Computed values

At the r2SCAN meta-GGA level, Cu6TaNbS8 (P-4m2) (remark: signs depend on the cell's orientation) shows a piezoelectric strain coefficient (d15) of -5.0 pC/N and a piezoelectric strain coefficient (d31) of -2.5 pC/N. According to r2SCAN+rVV10 and r2SCAN, CuIn3P2Te2 (P-4m2) (remark: signs depend on the cell's orientation) has a piezoelectric strain coefficient (d15) of 0.4 pC/N and a piezoelectric strain coefficient (d31) of 0.0 pC/N. According to r2SCAN+rVV10 and r2SCAN, BiAs2S4 (P1) (remark: signs depend on the cell's orientation) has a piezoelectric strain coefficient (d11) of -17.3 pC/N, a piezoelectric strain coefficient (d12) of -6.0 pC/N, a piezoelectric strain coefficient (d13) of 29.6 pC/N, a piezoelectric strain coefficient (d14) of -0.4 pC/N, a piezoelectric strain coefficient (d15) of -61.4 pC/N and a piezoelectric strain coefficient (d16) of -49.2 pC/N. At the r2SCAN meta-GGA level, BaMg3(CO3)4 (R32) (remark: signs depend on the cell's orientation) shows a piezoelectric strain coefficient (d11) of 4.8 pC/N and a piezoelectric strain coefficient (d14) of -8.9 pC/N. According to r2SCAN meta-GGA, GaAlN2 (P3m1) (remark: signs depend on the cell's orientation) has a piezoelectric strain coefficient (d15) of -2.9 pC/N, a piezoelectric strain coefficient (d22) of 0.2 pC/N, a piezoelectric strain coefficient (d31) of -1.6 pC/N and a piezoelectric strain coefficient (d33) of 3.3 pC/N. At the r2SCAN meta-GGA level, Sn3(PO4)F3 (R3) (remark: signs depend on the cell's orientation) shows a piezoelectric strain coefficient (d11) of 10.0 pC/N, a piezoelectric strain coefficient (d14) of 0.0 pC/N, a piezoelectric strain coefficient (d15) of -74.1 pC/N, a piezoelectric strain coefficient (d22) of -11.1 pC/N, a piezoelectric strain coefficient (d31) of -2.6 pC/N and a piezoelectric strain coefficient (d33) of -16.8 pC/N. At the r2SCAN meta-GGA level, CdAl4As4Se (R3m) (remark: signs depend on the cell's orientation) shows a piezoelectric strain coefficient (d15) of -0.2 pC/N, a piezoelectric strain coefficient (d22) of 0.1 pC/N, a piezoelectric strain coefficient (d31) of 0.0 pC/N and a piezoelectric strain coefficient (d33) of 0.5 pC/N. According to r2SCAN+rVV10 and r2SCAN, Au2In2Se3S (C2) (remark: signs depend on the cell's orientation) has a piezoelectric strain coefficient (d34) of -14.4 pC/N and a piezoelectric strain coefficient (d36) of 4.0 pC/N.